DFT results

Within HISS, the complex formed by a nitrogen vacancy and a silicon-on-gallium substitution in wurtzite GaN (net magnetization 1 μB (q = +3), 0 μB (q = +2), metastable geometry for q = +2) (remark: one charge is never the lowest (negative U); the pair isn't bound at some charges; this method missed its lab check) is found to have a (3+/2+) CTL above the VBM of 0.90 eV and a (3+/2+) CTL below the CBM of 3.15 eV.

the gas-phase protolysis MoCp(CO)2(NO) + HCOOH → Mo(HCOO)(CO)2(NO) + CpH was studied in PBE0-D3(BJ)//ωB97X-D3(BJ) (remark: the same calculation in ωB97M-V missed its lab check on activation energies), where its singlet TS enthalpy relative to isolated reactants (T = 298 K) equals 116.4 kJ mol⁻¹.

Within transition-state theory on rev-vdW-DF2//r2SCAN+rVV10, the reaction O-H* + Ru(tmm)(CO)3 → O-Ru(CO)3(tmm·H)* (Ru(tmm)(CO)3 = tricarbonyl(trimethylenemethane)ruthenium) at a full inhibitor layer of bis(dimethylamino)dimethylsilane (bound by SiMe2(NMe2)2 + H* → SiC4H12N* + C2H7N; 0.7 per nm²) on methylated amorphous SiO2 (a model of SiOCH), with 2.8 Si-CH3 and 1.4 OH per nm² (1.45 nm² cell, gas at 10 Pa) (remark: not checked against measurements; one patch of a glass that a learned potential made; the product can fall back, so it assumes a further step that takes 1 s; the slab may have a lower form; with estimated vibrations) is found to have a log10 of the net rate per site in s⁻¹ at 150 °C, for this reaction in the absence of competing ones of -21.0, a log10 of the net rate per site in s⁻¹ at 250 °C, for this reaction in the absence of competing ones of -19.6 and a log10 of the net rate per site in s⁻¹ at 350 °C, for this reaction in the absence of competing ones of -18.7.

cation-deficient wurtzite Al₀.₆₇Sc₀.₃₃N with 2.08% of cation sites vacant to compensate O on 6.25% of anion sites (unstressed, disorder represented by a single Al₃₁Sc₁₆N₄₅O₃ quasirandom cell) was studied in r2SCAN+rVV10 (remark: the same calculation in HSE06 missed its lab check), where its theoretical electronic band gap (counting any defect levels) equals 3.5 eV.

Within rev-vdW-DF2, CH₃C(O)CHO on Cu(111) (remark: this method missed its lab check) is found to have an energy of adsorption (negative = exothermic) of -1.13 eV and a reaction energy to form it from the gases CH₄, H₂O and H₂ of 3.87 eV.

Within HSE06, a phosphorus-on-nitrogen substitution in wurtzite AlN (P6₃mc, no. 186) (charge +3, spin 1/2, about C1 symmetry, nucleus: Al with 4 N at 1.87 to 1.91 Å, 4.98 Å from the atom with the most spin) (remark: a lower, rearranged state exists) is found to have a N↑ − N↓ in the atom's Voronoi cell of 0.007 electrons, a local s-channel spin population (PAW-sphere projection) of 0.001 electrons, a l = 1 component of the spin population in the atom's PAW sphere of 0.004 electrons and a d-projected spin magnetization within the atom's PAW sphere of 0.002 electrons.

Within HSE06-D3(BJ)//r2SCAN+rVV10 with a ωB97M-V cluster correction, the reaction SiH2* → Si* + H2(g) (elimination from an adsorbed fragment; the group's H leaves with one of its own H atoms) bridging the two atoms of one dimer (Si and Si) on otherwise H-covered Si(001) with a (2×1) reconstruction (2.36 nm² surface cell) (remark: not checked against measurements; a higher saddle may lie on the way) is found to have a forward activation energy of 2.03 eV and an E_a,rev (from an intermediate) of 1.47 eV.

Within harmonic transition-state theory on r2SCAN+rVV10//rev-vdW-DF2, CH₃CH₂CH₂CH₂* dissociation to CH₃CH₂CHCH₂* + H* at the (111) surface of iridium (remark: the same calculation in rev-vdW-DF2 missed its lab check on barriers) is found to have a decadic logarithm of the forward rate coefficient in s⁻¹ at 200 °C of 9.5, a decadic logarithm of the forward rate coefficient in s⁻¹ at 300 °C of 10.1, a decadic logarithm of the forward rate coefficient in s⁻¹ at 400 °C of 10.6 and a log10 of the reverse reaction rate per site in s⁻¹ at unit coverages and 300 °C of 6.8.